First-principles data

[HSE06] ZrHfO4 in Cmmm, Na incorporated on the Hf sublattice (Na_Hf): Na off-site displacement, q = +1 = 0.28 Å